DFT results

Crystal; System; Functional; Remark; Core-level Hf 4f7/2 binding energy (from the vacuum level of the adsorbate-free surface, calibrated to one measured line) [eV]
monoclinic HfO2(001) hydroxylated to 7.6 bridged OH groups/nm²; "surface Hf atom (bonded to 6 O and H; 1.1 Å below the adsorbate-free surface's top heavy atom) beside reacted B2H6 (rearranged), θ = 0.95 nm⁻²"; r2SCAN ΔSCF on r2SCAN+rVV10 geometries; "its lab check passed, but had no case like this; its calibration, in a metal, may not carry over; other products may be lower; less sure for a transition metal in a compound"; 21.66